Simulation summary

Ni2VTiSiGe3 (space group C2/m, No. 12) / N12 (remark: doubtful: it includes the strain energy of another functional's geometry) / TiVNi2Si4–TiVNi2Ge4 mixing energy (I4/mmm endmembers as reference): 4.071 meV/atom